DFT results

amorphous SiO2 with 4.1 OH per nm², reaction OH* + toluidine → C7H8N* + H2O (toluidine = p-toluidine), 1.45 nm² cell, gas at 10 Pa by transition-state theory on r2SCAN+rVV10 (remark: this method missed its lab check on sticking probabilities; one patch of a glass that a learned potential made; the slab has a lower form) => Arrhenius activation energy of the reaction from the adsorbed state at 250 °C 1.62 eV, lg(A/s⁻¹) for the forward reaction of the adsorbed reactant, T = 250 °C 12.2, decadic logarithm of the rate coefficient in s⁻¹ for reaction out of the adsorbed state at 250 °C -3.4, log kb (base 10, backward reaction, s⁻¹) at 250 °C 2.2, log10 of the reaction probability at 250 °C -11.9
gas-phase reaction In(mmp) → In + mmp, mmp: 1-methoxy-2-methyl-2-propoxo by CCSD(T)//PBE0-D3(BJ) (remark: not checked against measurements; spin-orbit coupling is treated only roughly) => bond dissociation enthalpy, ΔH_298 375.5 kJ mol⁻¹
phosphorus at the coincidence-lattice interface of iridium (111) with the nitrogen-terminated (111) face of TiN, 1.02 nm² of interface per solute atom, surface cell ratio 16:13, relative rotation 13.9°, residual TiN strain 0.8% / 0.8% by DFT (PBEsol) (remark: the same calculation in r2SCAN missed its lab check; an idealized interface, with no sites tried inside the TiN) => Rice-Wang change in work of separation per solute atom, solute on the Ir fracture surface (negative if embrittling) -0.44 eV
gaseous Ru(CO)4(NH3)⁻, doublet, in loosely held pieces, anion of: amminetetracarbonylruthenium by ωB97X-D3(BJ) => stockholder (Hirshfeld) charge on Ru 0.06 e, Hirshfeld spin population on the Ru atom 0.33